## TiCu₂ intermetallic in #194, (101̄0) facet, 12.5 Å thick film
HSE12 results
calculated band gap: 0.00 eV

## ZrBrCl in #160, isolated sheet, 4 layers thick
N12-SX results
calculated band gap: 0.29 eV

## YAgIn₅ intermetallic in #123, substitutional Zn impurity at the In site (ZnIn) (12-fold site), 1/20 substitution
HSE results
substitution energy: 0.13 eV

## PbSn3Te2Se2 in Cmmm
GGA-PBEsol results
compression modulus: 50 GPa